Computed values

Compound, Case, Method, Zr–ligand Wiberg bond order (carboxyl O donor), Lowest Zr–hydroxide bond order (Wiberg), Largest Zr–hydroxide Wiberg bond order, Smallest Wiberg bond order among the Zr–OH2 bonds, Maximum Zr–OH₂ Wiberg bond index
aqueous [Zr(C2H3O2)(OH)3(H2O)2], "distorted octahedral, singlet, ligand bound by 1 carboxyl O; ligand, in any protonation state: acetate", ωB97M-V/SMD//B3LYP-D4 with no outer waters, 0.47, 0.85, 0.88, 0.27, 0.32